- SiO₂ (silicon dioxide), O PKA, α-quartz type, 2-fold Si coordination, 180 atoms per supercell, 0 K, knock-on about 3° off [112̄0], at 22° to the vector to a bonded atom, aimed 0.3 Å wide of the O atom 4.9 Å downrange: r2SCAN molecular dynamics peak kinetic energy of any non-PKA atom (35.7 eV recoil) 14.1 eV, peak kinetic energy of any non-PKA atom (39.1 eV recoil) 15.3 eV, peak kinetic energy of any non-PKA atom (42.8 eV recoil) 16.5 eV
- Pt(111) (clean surface), tricarbonyl(trimethylenemethane)ruthenium adsorbed on a full inhibitor layer of acetylacetone (enol) (bound by Hacac → C5H7O2* + ½ H2; 2.4 per nm²), 1.67 nm² of surface per supercell: transition-state theory on optB88-vdW//r2SCAN+rVV10 (remark: not checked against measurements; with estimated vibrations) Ea(molecular desorption, 250 °C) in the Arrhenius rate law 0.68 eV, log10 of the rate coefficient for molecular desorption in s⁻¹ at 150 °C 9.4, log10 of the rate coefficient for molecular desorption in s⁻¹ at 250 °C 11.0, log10 of the rate coefficient for molecular desorption in s⁻¹ at 350 °C 12.0
- substitutional Mo impurity at a lattice site 3.1 Å beneath the (100) surface of W: BEEF-vdW on rescaled rev-vdW-DF2 geometries (remark: the same calculation in rev-vdW-DF2 missed its lab check on pure metals) ΔE_sub (Mo from Mo(s), W to W(s)) -0.02 eV, energy of segregation from the corresponding site 4.6 Å deep to this site (negative if favorable) 0.02 eV
- amorphous HfO₂ film on amorphous Al₂O₃, O atom (bonded to 3 Al at 1.75 to 1.99 Å; 1.8 Å into the amorphous Al2O3 from the interface) in a stack: PBEsol ΔSCF on HSE06 geometries (remark: atoms' shifts narrowly missed their lab check; one small model of the interface; the band offset between the layers probably has the wrong sign) O 1s binding energy shift relative to the average inside the amorphous HfO₂ 0.89 eV, O 1s BE shift due to initial-state effects, relative to the average BE inside the a-HfO₂ layer 0.00 eV, O 1s final-state shift vs. the mean BE inside the a-HfO₂ layer 0.89 eV